## Sc2 Si1 Zn3 (Fmmm)
r²SCAN+SOC results
density of states within about 0.4 eV of the Fermi level: 0.511 states/eV per atom